Calculated properties

[RPBE] HfNbTi2O8 (Pm), +1.2% shear strain between [100] and [010]: magnetic moment per atom = 0.06 μB/atom
[PW91] antiperovskite Co4N: magnetic moment per atom = 1.23 μB/atom
[DFT (r2SCAN)] FeTiZnO4 (P4122, #91): magnetic moment per atom = 0.00 μB/atom
[DFT (PBEsol)] MnTiPb2O6 (P4/mmm, #123): magnetic moment per atom = 0.30 μB/atom
[DFT (r2SCAN)] MnFeCoNi (P4mm): magnetic moment per atom = 2.12 μB/atom [experiment: MnFeCoNi (fcc, Fm-3m): saturation moment per atom = 0.19 μB (as-cast, not at 0 K)]
[DFT (LDA)] PdCoMn2 (P4/mmm, #123): magnetic moment per atom = 2.26 μB/atom
[DFT (PBE)] PtVSi (F-43m, #216): magnetic moment per atom = 0.33 μB/atom
[DFT (LDA)] Ba2TiRuO6 (P4/mmm): magnetic moment per atom = 0.00 μB/atom